formula; theory; hole ionisation threshold energy [eV]
7 µm of 3C-AlGaN2, doped to 1e16 cm⁻³; Golden-rule ionisation rates on PBE orbitals with energies corrected to HSE06; 5.27